Calculated properties

Crystal	System	Method	Remark	log10 of the defect diffusion coefficient in cm²/s at 300 °C perpendicular to [-110]
Al adatom on Al/Au-terminated fluorite AuAl2(110)	unreconstructed surface	PBEsol + transition-state theory with r²SCAN vibrations	the same calculation in r2SCAN missed its lab check on pure metals' adatoms; this ideal face wouldn't be stable in equilibrium	-13.2